DFT results

With DFT (r2SCAN), we obtain for GaPt8Zn2 (space group C2/m) a 4p-projected electron count per Ga site in the occupied bands of 2.3 and a DOS-weighted average of E − E_F over occupied Ga 4p states of -4.84 eV.
With DFT (r2SCAN), we obtain for FePd4Pt3 (space group Pmmn) a 3d-projected electron count per Fe site in the occupied bands of 6.4, a DOS-weighted average of E − E_F over occupied Fe 3d states of -3.87 eV, a 4d-projected electron count per Pd site in the occupied bands of 9.3, a DOS-weighted average of E − E_F over occupied Pd 4d states of -2.67 eV, a 5d-projected electron count per Pt site in the occupied bands of 9.0 and a DOS-weighted average of E − E_F over occupied Pt 5d states of -3.37 eV.
With DFT (r2SCAN), we obtain for Ca2Ni4GaSi3 (space group P-4m2) a 3d-projected electron count per Ni site in the occupied bands of 8.9, a DOS-weighted average of E − E_F over occupied Ni 3d states of -2.21 eV, a 4s-projected electron count per Ga site in the occupied bands of 1.3, a DOS-weighted average of E − E_F over occupied Ga 4s states of -6.77 eV, a 4p-projected electron count per Ga site in the occupied bands of 2.5 and a DOS-weighted average of E − E_F over occupied Ga 4p states of -3.47 eV.
With DFT (r2SCAN), we obtain for Ga2RuSc2 (space group C2/m) a 3d-projected electron count per Sc site in the occupied bands of 1.8, a DOS-weighted average of E − E_F over occupied Sc 3d states of -1.80 eV, a 4d-projected electron count per Ru site in the occupied bands of 7.5, a DOS-weighted average of E − E_F over occupied Ru 4d states of -2.20 eV, a 4s-projected electron count per Ga site in the occupied bands of 1.2 and a DOS-weighted average of E − E_F over occupied Ga 4s states of -6.60 eV.
Calculations on Al2AuLa8 (space group C2/m) with DFT (r2SCAN) yield a 3p-projected electron count per Al site in the occupied bands of 2.1 and a DOS-weighted average of E − E_F over occupied Al 3p states of -1.40 eV.
With DFT (r2SCAN), we obtain for Sc4RhCu2Ag (space group R-3m) a 3d-projected electron count per Sc site in the occupied bands of 1.9, a DOS-weighted average of E − E_F over occupied Sc 3d states of -2.03 eV, a 4d-projected electron count per Rh site in the occupied bands of 8.4, a DOS-weighted average of E − E_F over occupied Rh 4d states of -2.87 eV, a 3d-projected electron count per Cu site in the occupied bands of 9.7 and a DOS-weighted average of E − E_F over occupied Cu 3d states of -3.29 eV.
Calculations on AcF6Rb2 (space group Immm) with DFT (r2SCAN) yield a 4p-projected electron count per Rb site in the occupied bands of 6.0, a DOS-weighted average of E − E_F over occupied Rb 4p states of -6.48 eV, a 6d-projected electron count per Ac site in the occupied bands of 0.9, a DOS-weighted average of E − E_F over occupied Ac 6d states of -1.64 eV, a 5f-projected electron count per Ac site in the occupied bands of 0.4 and a DOS-weighted average of E − E_F over occupied Ac 5f states of -1.08 eV.
Calculations on C2H6OS (space group P21/c) with r2SCAN+rVV10 yield a 3p-projected electron count per S site in the occupied bands of 2.7 and an occupied S 3p band center relative to the valence band maximum of -4.49 eV.